DFT results

DFT (r2SCAN) predicts that rubidium lithium zinc oxide (RbLiZnO2) [C2/m, No. 12] has a calculated band-gap energy of 2.82 eV. MGGAC gives a (11-20)-oriented surface of rubidium gold telluride (RbAuTe) [P6_3/mmc, No. 194] (7.0 Å thick film) an ionization energy of 4.72 eV. DFT (r2SCAN) gives vanadium on the Cu site in calcium copper oxide (CaCuO2) [P4/mmm, No. 123] (1 out of 8) an a-axis lattice constant of 3.856 Å, a unit cell dimension c of 3.163 Å, a doped-site bond distance d_avg, averaged over the 4 nearest neighbours of 1.841 Å and a relative change in mean atomic volume of 1.169 %. DFT (PBEsol) predicts that a (10-10)-oriented surface of zirconium iridium phosphide (ZrIrP) [P-62m, No. 189] (22.1 Å thick film) has a surface formation energy of 2.35 J/m^2. DFT (PBEsol) predicts that the (100) surface of In3Ga2Sb5 [I-4m2] (4.5 Å film) has an ionization energy of 4.76 eV. rev-vdW-DF2 predicts that ScAlCl6 [R3] has a Voigt–Reuss–Hill shear modulus of 10.19 GPa, a Young's modulus (Voigt–Reuss–Hill average) of 25.85 GPa, a maximum zone-centre phonon frequency ω_max of the modelled cell of 388.9 cm^-1, a ScCl3–AlCl3 mixing energy (R-3 endmembers as reference) of 10.79 meV/atom and a Poisson's ratio ν_H in the Hill approximation of 0.268. HLE16 predicts that the (001) surface of BaMoO4 [P21/m] (14.9 Å film) has an ionization energy of 7.08 eV. DFT (PBEsol) gives a neutral Zn vacancy in AgCu3Zn4 [P4/mmm] (32-atom cell) an electronic density of states near the Fermi level (within about 0.4 eV) of 0.267 states/eV per atom.